Simulation summary

1. stishovite (silicon(IV) oxide) in No. 136, at 8 GPa: PBE+D3(BJ) enthalpy relative to the Ibam structure -510.7 meV/atom